First-principles data

| compound | space group | method | calculated smallest direct gap [eV] |
|---|---|---|---|
| ordered ZnSe₀.₁₂₅Te₀.₈₇₅ | P4̄m2 | GW (G0W0 from r2SCAN) | 2.211 |